DFT results

## Pmmn RuB2(001) on F-43m ZnS(110), fit 2
r2SCAN+rVV10 with HSE06 band edges results
remark: this method failed a lab check: a barrier's change between two metals on one substrate
n-SBH: 1.38 eV
p-SBH: 2.02 eV

## film of tetragonal MnIr (112) on cubic ZnS (110)
r2SCAN+rVV10 with HSE06 band edges results
remark: this method failed a lab check: a barrier's change between two metals on one substrate
n-SBH: 1.63 eV
p-SBH: 1.78 eV

## Im-3m K(100) on Fm-3m NaF(100)
r2SCAN+rVV10 with HSE06 band edges results
remark: this method failed a lab check: a barrier's change between two metals on one substrate
n-SBH: 1.77 eV
p-SBH: 7.07 eV

## film of fcc Al (110) on cubic ZnS (110)
r2SCAN+rVV10 with HSE06 band edges results
remark: this method failed a lab check: a barrier's change between two metals on one substrate
n-SBH: 1.20 eV
p-SBH: 2.21 eV
experimental value: Al on ZnS: Schottky barrier for electrons = 0.8 eV (300 K, vacuum cleaved, photoresponse)